Computed values

Crystal; System; Theory; Remark; Calculated energy band gap (counting any defect levels) [eV]
polar orthorhombic (Pca21) ZrO2 with Y on 6.25% of the cation sites and Ta on 6.25% of the cation sites; clamped to the polar phase's (001) plane at -2% biaxial strain, in its own lowest orientation, one quasi-random Zr28Y2Ta2O64 cell; HSE06 on r2SCAN+rVV10 geometries; not checked against measurements; 5.26